Computed values

DFT-r2SCAN run on 4H-silicon carbide, complex of interstitial C and the F interstitial, 4H polytype, charge -2, Cs symmetry, local vibrational mode: the only one found about its light atoms, mainly a stretch of C-C (remark: further local modes may be missing) finished: fraction of the mode's kinetic energy localized on the defect's C atom = 0.49, fraction of the mode's kinetic energy on one C atom 1.44 Å from the defect C atom = 0.46, angle of the mode eigenvector to the crystallographic c axis at the defect's carbon atom = 77 degrees
DFT-r2SCAN run on GaN (gallium nitride), complex of the F interstitial and the F interstitial, charge -2, Cs symmetry, local vibrational mode: the highest of 3 found about its light atoms, shared by the defect's F and F, in a phonon gap finished: fractional contribution of one of the defect's two fluorine atoms to the kinetic energy of the mode = 0.32, E_kin(atom)/E_kin(mode) for the other of the two F atoms in the defect = 0.30, fractional contribution to the mode kinetic energy from a N atom in the neighbourhood of the defect = 0.11, fractional contribution to the mode kinetic energy from a Ga neighbour 1.91 Å away from the F of the defect = 0.10, angle of the mode eigenvector to the crystallographic c axis at one of the defect's two fluorine atoms = 51 degrees